{"formula": "Os₂Ba₃O₉", "sg": "R3̄m, #166", "xc": "DFT (PBE)", "density [g/cm³]": 7.83, "energy above competing phases [meV/atom]": -50, "cohesive energy [eV/atom]": 5.54, "states at Fermi level [per eV per atom]": 0.44}
{"formula": "GaRh₂Ba", "sg": "Pmmn, #59", "xc": "r²SCAN+rVV10", "density [g/cm³]": 7.33, "cohesive energy [eV/atom]": 4.67, "states at Fermi level [per eV per atom]": 0.417}
{"formula": "CaB2O4", "sg": "Aea2", "xc": "DFT (r2SCAN)", "density [g/cm³]": 2.72, "energy above competing phases [meV/atom]": 27, "cohesive energy [eV/atom]": 6.60, "observed": "CaB2O4 (calciborite, Pccn): density = 2.88 g/cm³ (directly measured, natural mineral)"}
{"formula": "ThIrSi", "sg": "I41md", "xc": "DFT (r2SCAN)", "density [g/cm³]": 11.93, "energy above competing phases [meV/atom]": 11, "cohesive energy [eV/atom]": 7.00, "states at Fermi level [per eV per atom]": 0.76}
{"formula": "Re₃Ta₂Si₄", "sg": "P2₁/c, #14", "xc": "DFT (r2SCAN)", "density [g/cm³]": 13.17, "energy above competing phases [meV/atom]": 221, "cohesive energy [eV/atom]": 6.64, "states at Fermi level [per eV per atom]": 0.42}
{"formula": "GaAg₄Tm", "sg": "P6₃mc, #186", "xc": "DFT (r2SCAN)", "density [g/cm³]": 10.03, "states at Fermi level [per eV per atom]": 0.131}
{"formula": "Al₄ScCu₃O₁₂", "sg": "Im3̄, #204", "xc": "DFT (r2SCAN)", "density [g/cm³]": 5.06, "energy above competing phases [meV/atom]": 31, "cohesive energy [eV/atom]": 5.55}
{"formula": "Ga₃Mg₄Sc₂", "sg": "Amm2, #38", "xc": "DFT (r2SCAN)", "density [g/cm³]": 3.66, "energy above competing phases [meV/atom]": 8, "cohesive energy [eV/atom]": 2.97, "states at Fermi level [per eV per atom]": 0.40}
{"formula": "Al₈Cr", "sg": "P3̄1m, #162", "xc": "DFT (r2SCAN)", "density [g/cm³]": 3.19, "energy above competing phases [meV/atom]": 37, "cohesive energy [eV/atom]": 3.63, "states at Fermi level [per eV per atom]": 0.39}
{"formula": "CrNiK₆S₆", "sg": "Cm, #8", "xc": "DFT (r2SCAN)", "density [g/cm³]": 2.27, "energy above competing phases [meV/atom]": 18, "cohesive energy [eV/atom]": 3.37}
{"formula": "BeCr2S4", "sg": "Fd-3m", "xc": "DFT (r2SCAN)", "density [g/cm³]": 3.53, "energy above competing phases [meV/atom]": -9, "cohesive energy [eV/atom]": 4.33}
{"formula": "cesium hydride", "sg": "Ibam, #72", "xc": "DFT (r2SCAN)", "density [g/cm³]": 2.71, "energy above competing phases [meV/atom]": 48, "cohesive energy [eV/atom]": 1.72, "observed": "CsH (Fm-3m): cohesive energy = 82 kcal/mol, or 1.78 eV per atom (atomization energy per formula unit); CsH (cubic, Fm-3m): density = 3.42 g/cm³ (298 K)"}